PBEsol ΔSCF on r2SCAN+rVV10 geometries gives a Ti atom (in C8H25N4Ti; bonded to 4 N, and to O of the surface) of reacted Ti(NMe2)4 (turned into C8H25N4Ti (with H from the slab, on O)) on β-Si₃N₄ (0001) facet functionalized with OH at 6.0/nm² and NH at 6.0/nm² (coverage 0.67 per nm²) (remark: its lab check passed, but had no case like this; the surface is metastable, as it has a lower form; its calibration, in a metal, may not carry over; other products may be lower; less sure for a transition metal in a compound) a core-level Ti 2p3/2 binding energy (from the vacuum level of the adsorbate-free surface, calibrated to one measured line) of 460.91 eV.
r2SCAN ΔSCF gives a Ti atom (bonded to 4 N at 2.02 to 2.10 Å and 1 O at 2.35 Å; 2.2 Å from the defect's centre; in the electrode's outer plane) at an N vacancy (in the electrode's outer plane) in a stack of monoclinic HfO₂(010) slab contacted on both sides by TiN(001) (remark: atoms' shifts narrowly missed their lab check; one small model of the interface; the stack has a lower, rebuilt form) a core-level Ti 2p3/2 binding energy (from the Fermi level, calibrated to one measured line) of 454.75 eV and a core-level Ti 2p binding-energy shift (relative to the mean line inside the electrode without the defect) of -0.34 eV.